Simulation summary

| compound | symmetry | case | functional | remark | on-site spring constant k_min of cobalt in the most compliant direction [eV/Å²] | on-site IFC of Co (intermediate axis) [eV/Å²] | largest eigenvalue of the on-site force-constant matrix of Co [eV/Å²] |
|---|---|---|---|---|---|---|---|
| BN (boron nitride) | F-43m, no. 216 | Co(B), charge state 0, 2 unpaired spins | HSE06 hybrid DFT | rough, as its electronic state depends on the k-points; the force constants are rough | 26.2 | 40.8 | 41.4 |